First-principles data

When YBiSe3 in P21/m is calculated with HSE, the calculated band gap is 1.9 eV. When Ba3LaHf2O9 in P-3m1 is calculated with HSE, the calculated band gap is 0.0 eV. We ran HSE on CaAuP in Pnma and found that its calculated band gap is 1.2 eV. When Ag3BiO4 in P-43n is calculated with HSE, the calculated band gap is 0.0 eV. We ran r2SCAN+U on RbK2PuBr6 in P21/c and found that its calculated band gap is 2.0 eV. We ran r2SCAN+rVV10 on C11H15N5O6 in P21 and found that its calculated band gap is 2.2 eV. We ran HSE on Ag2O in Ibam and found that its calculated band gap is 0.9 eV. In experiments on Ag2O (Pn-3m), the band gap is 1.2 eV (approximate value). When HfZrC in P3m1 is calculated with r²SCAN, the calculated band gap is 0.0 eV. When Cs3TeO3F3 in R3 is calculated with HSE, the calculated band gap is 4.8 eV. We ran HSE on CsCrP2Se5S2 in C2 and found that its calculated band gap is 2.6 eV. We ran HSE on Y4SiTe3 in P2/c and found that its calculated band gap is 0.0 eV. When Ba2AuInTe5 in Cmc21 is calculated with HSE, the calculated band gap is 0.0 eV. We ran HSE on CsPuWO6 in Imma and found that its calculated band gap is 2.3 eV. We ran HSE on AlSe in C2/m and found that its calculated band gap is 2.3 eV. When ordered AlSb0.5P0.5 in I-42d is calculated with HSE, the calculated band gap is 1.8 eV. We ran HSE on FeGeOTe in P4/nmm and found that its calculated band gap is 0.2 eV.